Calculated properties

formula & space group & case & theory & remark & result \\
\hline
Zn3Ni2CoZr3 & P-62m & - & PET-OMat-S (machine-learned potential) & - & lowest optical phonon frequency at Γ (imaginary shown as negative) 107.5 cm^-1 \\
Au2MgSe4 & I41/a & - & PBEsol & - & computed band-gap energy 0.23 eV \\
KMnSe2 & I-4m2 & - & PBEsol & - & density of states within about 0.2 eV of the Fermi energy 0.400 states/eV per atom; mean Fermi velocity ⟨vF⟩ 3.542 10⁵ m/s; spin polarisation of the electronic states near the Fermi level 99.93 %; maximum site-projected spin moment 3.645 Bohr magnetons \\
In2Ga3AsBi4 & Imm2 & - & r2SCAN+rVV10 & - & computed band-gap energy 0.00 eV \\
Zr2N2O & I4/mmm & +1.6% equibiaxial strain in (001) & r2SCAN & - & a-axis length 4.078 Å; c lattice constant 10.90 Å; mass density 4.149 g/cc; mean distance to the closest neighbouring atom 2.047 Å; distance from zirconium to the closest atom in its first coordination shell 1.960 Å; distance from Zr to its farthest first-shell neighbor 2.178 Å \\
HgBaF4 & P4/mmm & - & LDA & doubtful & hole conductivity effective mass (directional harmonic mean) 2.030 m0 \\
Mn3Si & Pm-3n & on the lattice of Mo3Si & r2SCAN & doubtful; without LO-TO splitting & highest phonon wavenumber at q = 0 (without LO–TO splitting) 393 cm^-1 \\
Sn2Se & Cmcm & at p = 2 GPa & rVV10 & - & computed band-gap energy 0.00 eV \\